First-principles data

Os₂Al₃ (space group I4/mmm), free-standing 0.47 nm diameter [100] nanowire, 4 atoms per unit cell, composition Al₂Os₂, T = 300 K, transport along the wire axis / PBEsol on rescaled r²SCAN geometries (remark: not checked against measurements; the relaxation wasn't fully converged) / G_ball 3.03 G₀ / area-specific ballistic conductance G_bal/A 1.33 ×10¹⁵ S/m² / ballistic G/A as a fraction of the bulk value 2.39 / bulk-normalized conductivity (CRTA, same τ as bulk) 2.73 / G↑/(G↑ + G↓) in the ballistic limit (↑ = majority spin) 34 %
Al₃Zr (zirconium trialuminide) (space group I4/mmm), free-standing 0.94 nm diameter [100] nanowire, D0₂₃ structure, repeat unit Al₁₂Zr₄ (16 atoms), 300 K, transport along the nanowire axis / PBEsol on rescaled r²SCAN geometries (remark: not checked against measurements; its moments gain little, and may vanish with more k-points) / ballistic conductance Gb with EF shifted by -0.2 eV 4.43 G₀ / ballistic conductance Gb with EF shifted by -0.1 eV 3.80 G₀ / ballistic conductance Gb with EF shifted by +0.1 eV 5.87 G₀ / ballistic conductance Gb with EF shifted by +0.2 eV 5.11 G₀
WC (space group P-6m2), free-standing 1.86 nm diameter [2-1-10] nanowire, 76 atoms per repeat, as W38C38, 300 K, current along the wire / PBEsol on rescaled r²SCAN geometries (remark: not checked against measurements) / G_ball 17.0 G₀ / area-specific ballistic conductance G_bal/A 0.487 ×10¹⁵ S/m² / ballistic G/A as a fraction of the bulk value 1.60 / bulk-normalized conductivity (CRTA, same τ as bulk) 1.02 / G↑/(G↑ + G↓) in the ballistic limit (↑ = majority spin) 52 %
Ta₂Si (ditantalum silicide) (space group I4/mcm), free-standing 0.84 nm diameter [110] nanowire, 30 atoms per unit cell, composition Ta₂₀Si₁₀, T = 300 K, transport along the wire axis / DFT (r2SCAN) (remark: not checked against measurements; partly reconstructed from the ideal cut; magnetic here, unlike the bulk, perhaps spuriously; very sensitive to the Fermi level; another spin state competes) / G_ball 1.11 G₀ / area-specific ballistic conductance G_bal/A 0.155 ×10¹⁵ S/m² / ballistic G/A as a fraction of the bulk value 0.380 / bulk-normalized conductivity (CRTA, same τ as bulk) 0.181 / G↑/(G↑ + G↓) in the ballistic limit (↑ = majority spin) 21 %
AuAl₂ (purple plague) (space group Fm3̄m), free-standing 0.48 nm diameter [100] nanowire, 6 atoms per unit cell, composition Al₄Au₂, T = 300 K, transport along the wire axis / DFT (r2SCAN) (remark: not checked against measurements; very sensitive to the Fermi level; another spin state competes) / ballistic conductance Gb with EF shifted by -0.2 eV 1.96 G₀ / ballistic conductance Gb with EF shifted by -0.1 eV 1.98 G₀ / ballistic conductance Gb with EF shifted by +0.1 eV 2.79 G₀ / ballistic conductance Gb with EF shifted by +0.2 eV 3.04 G₀
Al₃Ir (space group P6₃/mmc), free-standing 1.35 nm diameter [2-1-10] nanowire, 40 atoms per unit cell, composition Al₃₀Ir₁₀, T = 300 K, transport along the wire axis / PBEsol on rescaled r²SCAN geometries (remark: not checked against measurements) / ballistic conductance Gb with EF shifted by -0.2 eV 9.19 G₀ / ballistic conductance Gb with EF shifted by -0.1 eV 9.08 G₀ / ballistic conductance Gb with EF shifted by +0.1 eV 7.22 G₀ / ballistic conductance Gb with EF shifted by +0.2 eV 8.13 G₀
PtAl₂ (platinum dialuminide) (space group Fm3̄m), free-standing 1.14 nm diameter [110] nanowire, 25 atoms per unit cell, composition Al₁₆Pt₉, T = 300 K, transport along the wire axis / PBEsol on rescaled r²SCAN geometries (remark: not checked against measurements) / G_ball 8.44 G₀ / area-specific ballistic conductance G_bal/A 0.639 ×10¹⁵ S/m² / ballistic G/A as a fraction of the bulk value 0.718 / bulk-normalized conductivity (CRTA, same τ as bulk) 0.430
Ru₂Si (space group Pnma), free-standing 0.79 nm diameter [010] nanowire, 15 atoms per unit cell, composition Ru₁₀Si₅, T = 300 K, transport along the wire axis / PBEsol on rescaled r²SCAN geometries (remark: not checked against measurements; functionals differ widely on its moments) / ballistic conductance Gb with EF shifted by -0.2 eV 4.24 G₀ / ballistic conductance Gb with EF shifted by -0.1 eV 3.96 G₀ / ballistic conductance Gb with EF shifted by +0.1 eV 3.42 G₀ / ballistic conductance Gb with EF shifted by +0.2 eV 3.19 G₀